{"formula": "WP", "sg": "P-6m2, hexagonal", "xc": "PET-OMat-S (machine-learned potential)", "lowest zone-centre optic mode frequency (negative when imaginary) [cm^-1]": 357.1}
{"formula": "Si", "sg": "C2/m, monoclinic", "case": "ε_biax = +1.6% in the (001) plane", "xc": "GFN1-xTB (tight binding)", "lowest zone-centre optic mode frequency (negative when imaginary) [cm^-1]": 90.79}
{"formula": "InGa3Al2P6", "sg": "P3m1, trigonal", "xc": "GFN1-xTB (tight binding)", "lowest zone-centre optic mode frequency (negative when imaginary) [cm^-1]": 38.05}
{"formula": "Li4WO4", "sg": "I4/mmm", "xc": "MACE-MPA-0 (machine-learned potential)", "lowest zone-centre optic mode frequency (negative when imaginary) [cm^-1]": -32.95}
{"formula": "tetragonal LaOCl", "sg": "P4/nmm", "xc": "GGA-PBE", "lowest zone-centre optic mode frequency (negative when imaginary) [cm^-1]": 100.5, "average high-frequency dielectric constant": 4.296, "orientationally averaged refractive index in the long-wavelength limit": 2.073, "linear birefringence (e-ray index minus o-ray index)": -0.062}
{"formula": "YInAl2O6", "sg": "R32, rhombohedral", "xc": "MACE-MPA-0 (machine-learned potential)", "lowest zone-centre optic mode frequency (negative when imaginary) [cm^-1]": -110.8}
{"formula": "ZnSiN2", "sg": "P3m1", "xc": "PBE+D3(BJ)", "lowest zone-centre optic mode frequency (negative when imaginary) [cm^-1]": 160.1}
{"formula": "Sr2ScTaO6", "sg": "P4/mmm, tetragonal", "xc": "SevenNet-0 (machine-learned potential)", "lowest zone-centre optic mode frequency (negative when imaginary) [cm^-1]": -69.42}
{"formula": "half-Heusler TiPtSn", "case": "(001) biaxial strain, ε∥ = +3%, ε⊥ = 0", "xc": "GGA-PBEsol", "lowest zone-centre optic mode frequency (negative when imaginary) [cm^-1]": 163.6}
{"formula": "orthorhombic SnSe", "sg": "Pnma, orthorhombic", "xc": "r2SCAN+rVV10", "lowest zone-centre optic mode frequency (negative when imaginary) [cm^-1]": 33.69}
{"formula": "fluorite-type CoSi2", "case": "ε_biax = +2% in the (001) plane", "xc": "GFN1-xTB (tight binding)", "lowest zone-centre optic mode frequency (negative when imaginary) [cm^-1]": 273.7}
{"formula": "La2PbTiO6", "sg": "R-3", "xc": "SevenNet-0 (machine-learned potential)", "lowest zone-centre optic mode frequency (negative when imaginary) [cm^-1]": 69.02}
{"formula": "ordered ZnS0.75Se0.25", "sg": "P3m1, trigonal", "case": "pressurized to 4.5 GPa", "xc": "GGA-PBEsol", "lowest zone-centre optic mode frequency (negative when imaginary) [cm^-1]": 46.15}
{"formula": "BiSbS3", "case": "two-dimensional structure, biaxially strained in plane by +0.8%", "xc": "DFT-LDA", "lowest zone-centre optic mode frequency (negative when imaginary) [cm^-1]": 51.93}
{"formula": "Ag6SiWO8", "sg": "R3, rhombohedral", "xc": "PET-OMat-S (machine-learned potential)", "lowest zone-centre optic mode frequency (negative when imaginary) [cm^-1]": 40.73}
{"formula": "Cs3As", "sg": "Fm-3m, cubic", "case": "pressurized to 2 GPa", "xc": "r2SCAN+D3(BJ)-ATM", "lowest zone-centre optic mode frequency (negative when imaginary) [cm^-1]": 68.17, "average high-frequency dielectric constant": 7.262, "orientationally averaged refractive index in the long-wavelength limit": 2.695, "linear birefringence (e-ray index minus o-ray index)": 0.000}